Simulation summary

Formula & Space group & Case & Method & Remark & Result \\
\hline
Rh(cyclo[C(CHCH3)CHCHCHCH]) adsorbed on Rh(111) precovered with 4.0 N per nm² & - & periodic surface cell of 1.01 square nanometres & RPBE//rev-vdW-DF2 & the same calculation in rev-vdW-DF2 missed its lab check on clean surfaces & formation energy relative to Rh(s), CH$_{4}$(g) and H$_{2}$(g) 8.54 eV \\
CH3O adsorbed on Ru(0001) precovered with 1.3 (EtCp) per nm² & - & 1.59 nm² cell & rev-vdW-DF2 & this method missed its lab check on clean surfaces; the clean surface's cell may differ in width & ΔΔE_ads vs. clean surface (positive = weaker binding) 0.12 eV \\
Al(CH3CH(CH3)O)I2 adsorbed on Al-terminated Al3Ti(110) & - & - & rev-vdW-DF2 & - & d(C–O) in the adsorbate 1.47 Å; longest Al-I bond length in the adsorbate 2.75 Å \\
T-phase (P42/nmc) ZrO$_{2}$ (101) film with 5 layers of metal ions and vacuum on both sides & - & indexed with a = 3.6 Å, b = 3.6 Å, c = 5.2 Å, clean slab biaxially strained by +3% & one-shot HSE06 on r2SCAN+rVV10 orbitals and geometries & not checked against measurements & bulk energy change from the unstrained monoclinic (P21/c) phase to the parent crystal at the slab's strain 136.6 meV per cation \\
breakdown of CH$_{2}$C(O)CHCO already adsorbed on nickel (111) into CH$_{2}$C(CH)O* and CO* & - & - & harmonic transition-state theory on RPBE//rev-vdW-DF2 & - & log10 of the forward rate coefficient in s⁻¹ at 200 °C 8.3; log10 of the forward rate coefficient in s⁻¹ at 300 °C 9.2; log10 of the forward rate coefficient in s⁻¹ at 400 °C 9.9; log10 k$_{b}$ (s⁻¹ per site, unit coverages) at 300 °C 3.1 \\
HfO$_{2}$/SiO$_{2}$/Si$_{0.75}$Ge$_{0.25}$(001) (channel strained to Si) & - & O atom (bonded to 2 Si at 1.63 Å with an angle of 134°; 2.9 Å into the amorphous SiO2 from the Si0.75Ge0.25/SiO2 interface at the channel's upper face) in a stack & PBEsol ΔSCF on HSE06 geometries & atoms' shifts narrowly missed their lab check; one small model of the interface; the alloy is an ordered stand-in & O 1s core-electron binding-energy shift ΔE$_{b}$ against the interior average of the amorphous SiO$_{2}$ on the top face of the channel 0.02 eV; O 1s binding energy shift due to initial-state effects, relative to the line averaged over the interior of the amorphous SiO$_{2}$ film on the channel's upper side -0.04 eV; final-state shift ΔE$_{final}$(O 1s) from the mean line inside the a-SiO$_{2}$ on the upper channel surface 0.06 eV \\
the gas-phase dissociation PCl2⁻ → PCl + Cl⁻ & - & - & ωB97M-V//ωB97X-D3(BJ) & not checked against measurements & 0 K dissociation energy 1.44 eV \\
diamond cubic Si & Fd-3m & O on Si's site, in its lowest form at each charge & DD-r2SCAN & - & relaxation volume in charge state -1 with the Fermi level at the valence band maximum -11.3 Å³; relaxation volume for q = -1, E$_{F}$ at the CBM -8.6 Å³; minimum dE_f/dε over defect orientations for biaxial tensile strain in the (001) plane, q = -1, E$_{F}$ at the VBM 16 meV/%; (dE_f/dε_∥)_max over orientations, (001) biaxial strain, tension positive, q = -1, E$_{F}$ = E$_{VBM}$ 232 meV/%; strain derivative of the defect formation energy for uniaxial stress along [110] (tensile strain positive), charge state -1, E$_{F}$ at the VBM, minimum over defect orientations 8 meV/%; max. dE_f/dε over orientations (uniaxial stress ∥ [110], tensile ε > 0, q = -1, E$_{F}$ = E$_{VBM}$) 168 meV/% \\